DFT results

Calculations on oxygen interstitial at the coincident-site interface joining IrAl(110) to the Ta-terminated WC-type TaN(0001) face (one solute atom per 1.14 nm², with TaN strained -0.4% and -4.2% to fit a 9:16 surface-cell match at 5.9° rotation) with DFT-r2SCAN (remark: not checked against measurements; an idealized interface, with no sites tried inside the TaN; the host has moments that may be an artifact; the conductor would break within itself first) yield a free-surface segregation energy from an interstitial site in bulk IrAl (negative if bound) (solute on the IrAl fracture surface) of -3.87 eV.